DFT results

According to r²SCAN, the (102) surface of ZrPdAs (space group Pmmn) has an E_ad (intact N2, r2SCAN) of -1.02 eV.

At the r²SCAN level, Ho2Nb3Si4(100) (space group P21/c, monoclinic) shows an E_ad (intact N2, r2SCAN) of -1.09 eV.

According to r²SCAN, Ca2Zn15Al2(11-20) (space group R-3m, rhombohedral) has an E_ad (intact N2, r2SCAN) of -0.27 eV.

According to r²SCAN, Nb4CoSi(110) (space group P4/mcc, tetragonal) has an E_ad (intact N2, r2SCAN) of -3.06 eV.

According to r²SCAN, the (0001) surface of CaMg6Zn2 (space group P-31m) has an E_ad (intact N2, r2SCAN) of -0.13 eV.

At the r²SCAN level, CaFe2P2(001) (space group I4/mmm, tetragonal) shows an E_ad (intact N2, r2SCAN) of -0.27 eV.

According to r²SCAN, Mg2PtSi(0001) (space group P63/mmc, hexagonal) has an E_ad (intact N2, r2SCAN) of -0.43 eV.

At the r²SCAN level, the (0001) surface of TbHf2Co9 (space group R-3m) shows an E_ad (intact N2, r2SCAN) of -1.23 eV.

According to r²SCAN, Ca2Mg2Zn15(0001) (space group R-3m, rhombohedral) has an E_ad (intact N2, r2SCAN) of -0.24 eV.

According to r²SCAN, Mn3Al10(0001) (space group P63/mmc, hexagonal) has an E_ad (intact N2, r2SCAN) of -0.13 eV.

At the r²SCAN level, GdMgIn(11-21) (space group P-62m, hexagonal) shows an E_ad (intact N2, r2SCAN) of -1.57 eV.

At the r²SCAN level, La4Pb3(310) (space group I-43d, cubic) shows an E_ad (intact N2, r2SCAN) of -3.72 eV.